First-principles data

According to DFT-r2SCAN, manganese cobalt germanide (MnCo2Ge) [No. 225] has an atomic volume of 11 Å³ per atom.